compound; space group; case; method; enthalpy of formation [eV atom⁻¹]; experiment
MoC; I4/m; no spin; DFT-r2SCAN; 0.18; MoC (phase not stated): formation enthalpy = -28.5 kJ/mol (298.15 K)
Nb4Rh17Te4; Amm2; -; DFT-r2SCAN; -0.51; -
La₂CdAs₂P₂; #4; -; DFT-r2SCAN; -1.08; -
Li2BaSrGa2N4; P21/c; -; r2SCAN+rVV10; -0.74; -